First-principles data

Task: estimate the RPBE ΔSCF on r2SCAN+rVV10 geometries result for a C atom (in C3H9Si; bonded to 3 H and Si; one of 3 alike) of the adsorbed product of the step SiHMe3 → SiMe3* + H* on uncovered (111) face of aluminum (adsorbed at an areal density of 0.91/nm²) (remark: not checked against measurements; the product may have lower forms).
Answer: core-level C 1s binding-energy shift (relative to C bonded to 3 H and Si in gaseous SiHMe3, after adding the adsorbate-free surface's work function) -1.92 eV